{"compound": "V_O–N complex near the m-HfO2(001)/a-SiO2 interface", "system": "2.5 Å from interface 1 in m-HfO2", "method": "HISS", "remark": "one site in one model; a metastable level in HSE06; the same calculation in HSE06 missed its lab check", "E_t − E_V (+2/+1, m-HfO2) [eV]": 2.48, "E_t − E_V (+1/0, m-HfO2) [eV]": 2.32, "E_t − E_V (0/-1, m-HfO2) [eV]": 2.02}